Calculations on the (111) facet of Sc6In2O (Fm-3m) (10.3 Å film) with LDA yield an electron work function of 4.04 eV.
With mTASK, we obtain for the (110) facet of Fe2CoPt2Ni (P4mm) (3.7 Å film) an electron work function of 4.42 eV.
Calculations on the (100) surface of Mg4RhCu (I422) (9.5 Å film) with WC yield an electron work function of 2.97 eV.
Calculations on the (100) facet of ZrCoCu2 (I4/mmm) (3.6 Å film) with HSE06 yield an electron work function of 3.62 eV.
With PBEsol, we obtain for the (010) surface of CuFe2S3 (Pnma) (4.8 Å film) an electron work function of 5.05 eV.
Calculations on the (11-20) facet of LaScSe2 (R-3m) (11.9 Å film) with PBEsol yield an electron work function of 2.73 eV.
Calculations on the (100) facet of BaSrBiF2 (I4mm) (4.1 Å film) with PBEsol (remark: doubtful) yield an electron work function of 3.50 eV.
With r2SCAN, we obtain for the (10-11) facet of Y2Pd4Sn (R-3m) (11.6 Å film) an electron work function of 3.31 eV.
Calculations on the (11-20) facet of PtAg3 (R-3m) (8.4 Å film) with WC yield an electron work function of 4.20 eV.
With WC, we obtain for the (110) surface of WSnS3Te (Imm2) (10.5 Å film) an electron work function of 5.15 eV.
With HSE06, we obtain for the (100) facet of Ni2HfGe2 (P4/nmm) (7.5 Å film) an electron work function of 4.28 eV.
Calculations on the (10-10) facet of Mg5Bi (P-62m) (14.4 Å film) with r2SCAN yield an electron work function of 3.53 eV.